Calculated properties

According to DFT-r2SCAN, ordered MgS0.25Se0.5Te0.25 (No. 115) has an electron effective mass m* of 0.23 mₑ.
According to DFT-PBEsol, the scandium magnesium aluminum oxide ScMg3AlO6 (No. 160) has an electron effective mass m* of 0.43 mₑ.
At the DFT-PBEsol level, the potassium lithium antimonide K2LiSb (No. 216) shows an electron effective mass m* of 0.14 mₑ.
According to DFT-PBEsol, LaPtSbO6 (P312) (remark: doubtful) has an electron effective mass m* of 1.53 mₑ.
According to r²SCAN+D4, RbZn2BO3Br2 (No. 155) has an electron effective mass m* of 0.44 mₑ.
At the DFT-PBEsol level, Sr2Zn2Sb2O (No. 194) shows an electron effective mass m* of 0.25 mₑ.
According to DFT-r2SCAN, the calcium tungsten oxide Ca3WO6 (No. 12) (remark: doubtful) has an electron effective mass m* of 1.19 mₑ.
According to DFT-HSE06, ordered Hg0.25Zn0.75S0.25Te0.75 (No. 160) has an electron effective mass m* of 0.10 mₑ.
According to r²SCAN+D3(BJ), the sodium indium hydride NaInH4 (No. 63) has an electron effective mass m* of 0.60 mₑ.
According to DFT-HSE06, ordered Cd0.25Zn0.75S0.625Se0.375 (No. 156) has an electron effective mass m* of 0.18 mₑ.
According to r²SCAN+D3(BJ), IBrCl2 (P-1) has an electron effective mass m* of 0.60 mₑ.
At the DFT-r2SCAN level, ordered InAs0.4P0.6 (No. 160) shows an electron effective mass m* of 0.04 mₑ.